hexagonal GaAuSc [P6̄2m, #189]
functional: TM
calculated energy band gap: 0.00 eV

Zr2Sn3S6Se4 [P3m1]
functional: rev-vdW-DF2
calculated energy band gap: 0.51 eV

triclinic BiF₄ [P1, #1]
functional: HSE06+D3(BJ)
calculated energy band gap: 1.94 eV

cubic perovskite NbBaO₃ [Pm3̄m, #221], +0.5% (111) biaxial strain
functional: HSE06
calculated energy band gap: 0.00 eV